Simulation summary

BaAg2SnSb2 (space group P-3m1) | r²SCAN+rVV10 | (ρλ)_max (worst transport axis) 256 ×10⁻¹⁶ Ω m²